tetragonal Nb7Ge [#139]
functional: PET-OMat-S (machine-learned potential)
lowest zone-center optical phonon frequency (negative if imaginary): 79.18 cm⁻¹

trigonal Hf2SnS4Se2 [#164]
functional: SevenNet-0+D3(BJ) (machine-learned potential)
volume: 22.8 Å³ per atom

Cd2Pb3S3Se2 [Imm2]
functional: PET-OMat-S (machine-learned potential)
remark: without LO-TO splitting
highest phonon wavenumber at q = 0 (without LO–TO splitting): 227 cm⁻¹

monoclinic SnPt2SeS2 [#12]
functional: r2SCAN
first-shell ⟨d⟩ at the Pt site: 2.480 angstrom

monoclinic Co4Ni3Pd [#10]
functional: PBEsol
volume: 11.0 Å³ per atom

trigonal GaAlP2 [#156]
functional: LDA
electron band mass: 0.27 m₀

Sc5HfAu4 [P4/mmm]
functional: PET-OMat-S (machine-learned potential)
Voigt–Reuss–Hill shear modulus: 33.39 GPa
E_Hill: 89.59 GPa
elastic stiffness coefficient c11: 124.8 GPa
elastic stiffness coefficient c12: 74.86 GPa
elastic stiffness coefficient c13: 83.92 GPa
elastic stiffness coefficient c33: 114.1 GPa

tetragonal Ni6RhCo [#123]
functional: PBEsol
electronic DOS in a window of about ±0.2 eV centered on the Fermi energy: 1.528 states/eV per atom
near-E_F spin polarization: -66.32 %
highest spin magnetic moment among all atomic sites: 1.777 Bohr magnetons
spin-orbit-induced magnetic anisotropy energy (positive for an easy axis): 0.015 meV/atom
magnetocrystalline anisotropy energy density (positive for an easy axis): 0.224 MJ/m³
M_orb for the most magnetic atomic species: 0.100 Bohr magnetons

monoclinic C6N6S3 [#4]
functional: DD-r²SCANH
computed bandgap energy: 2.77 eV

Cd4Hg2SeTe5 [Cm], at 3 GPa
functional: HSE06
length of lattice vector a: 16.66 angstrom
cell parameter along the b axis: 4.497 angstrom
lattice parameter c: 10.72 angstrom
density: 6.736 g/cm3
average nearest-neighbor distance: 2.727 angstrom
shortest Cd–X distance (X in the first shell): 2.620 angstrom

cubic IrCo3 [#221]
functional: r²SCAN+SOC
magnetic moment: 1.71 μB/atom

trigonal HfZr2Se6 [#163]
functional: HSE06+D3(BJ)
computed E_g^dir: 1.702 eV

tetragonal KAlSe2 [#140], (001)-plane biaxial strain: +2.4%, cell clamped out of plane
functional: HLE17
electron band mass: 0.30 m₀

trigonal NbV3Se6Te2 [#156]
functional: rev-vdW-DF2
electronic DOS in a window of about ±0.4 eV centered on the Fermi energy: 0.605 states/eV per atom
near-E_F spin polarization: -12.90 %
highest spin magnetic moment among all atomic sites: 0.907 Bohr magnetons

cubic BaAu [#221]
functional: HSE06
electronic DOS in a window of about ±0.2 eV centered on the Fermi energy: 0.649 states/eV per atom
⟨v_F⟩: 7.797 10⁵ m/s

orthorhombic InAl3PAs3 [#25], -2.4% axial strain along [001] at fixed cross-section
functional: HSE06
computed bandgap energy: 1.94 eV

tetragonal Pt2Cu3Al5 [#123], +3.6% [110] uniaxial strain
functional: LDA
electronic DOS in a window of about ±0.2 eV centered on the Fermi energy: 0.277 states/eV per atom

monoclinic silicon monoselenide [#12]
functional: r²SCAN+rVV10
computed bandgap energy: 0.00 eV

hexagonal vanadium [#194]
functional: PBEsol
density: 6.343 g/cm3
average nearest-neighbor distance: 2.593 angstrom
length of lattice vector a: 2.593 angstrom
lattice parameter c: 9.163 angstrom
mean distance between the vanadium site and the 12 closest atoms: 2.665 angstrom
observed: V (Im-3m): density = 5.98 g/cm³ (single crystal, 298 K, X-ray diffraction)

Ag3PSe4 [P-43m]
functional: r2SCAN
compression modulus: 51 GPa

rhombohedral manganese diboride [#166]
functional: LDA
remark: doubtful: it includes the strain energy of another functional's geometry
E_f: -0.36 eV/atom
observed: MnB2 (P6/mmm): formation enthalpy = -94.2 kJ/mol (298 K)

monoclinic C6H8As2 [#14]
functional: rVV10
computed E_g^dir: 1.026 eV

cubic Hf3N4 [I-43d], +1.5% biaxial strain in the (110) plane
functional: PET-MAD-S 1.6 (machine-learned potential)
energy difference ΔE with respect to the unstrained lattice: 4.948 meV/atom
average in-plane stress (tensile positive): 4.765 GPa

Ag2CdSiS2Se2 [C2], +0.8% uniaxial strain along [010]
functional: r2SCAN
direction-averaged hole mass m_h (harmonic mean): 1.030 m₀
energy difference ΔE with respect to the unstrained lattice: 0.127 meV/atom
uniaxial stress (+ tensile, − compressive): 0.236 GPa

NaInPH [P63mc]
functional: TPSSh
computed bandgap energy: 2.22 eV

trigonal Pb3S2Te [#164], P3m1 chemical order, 33% hetero-pairs
functional: TPSS
remark: doubtful: it includes the strain energy of another functional's geometry
energy per atom referenced to the P-3m1-ordered phase with 33% unlike pairs: 0.060 meV/atom

orthorhombic RaSr2RhO5 [#71]
functional: HSE06
computed bandgap energy: 0.00 eV

BaGa2B2Se7 [R32]
functional: WC
E_f: -0.45 eV/atom

orthorhombic MnRhNiGa [#47]
functional: PBEsol+SOC
electronic DOS in a window of about ±0.2 eV centered on the Fermi energy: 0.410 states/eV per atom
highest spin magnetic moment among all atomic sites: 3.489 Bohr magnetons
largest single-atom μ_orb (magnitude): 0.022 Bohr magnetons

C54 titanium digermanide [#70], +3% [100] uniaxial strain
functional: r2SCAN
electronic DOS in a window of about ±0.2 eV centered on the Fermi energy: 0.333 states/eV per atom
energy difference ΔE with respect to the unstrained lattice: 8.923 meV/atom
uniaxial stress (+ tensile, − compressive): 5.929 GPa

cubic LaAg5 [#216]
functional: AM05
computed bandgap energy: 0.00 eV

Fe2CoNi8 [C2/m]
functional: r2SCAN
electronic DOS in a window of about ±0.4 eV centered on the Fermi energy: 0.795 states/eV per atom
near-E_F spin polarization: -64.24 %
highest spin magnetic moment among all atomic sites: 3.004 Bohr magnetons